tetragonal (P42/nmc) ZrO2 with Ge on 6.25% of the cation sites, clamped to the polar phase's (111) plane at +1% biaxial strain, in its own lowest orientation, one quasi-random Zr30Ge2O64 cell
functional: LDA
remark: the same calculation in r2SCAN+rVV10 missed its lab check
energy relative to the polar Pca21 film: -24.1 meV per formula unit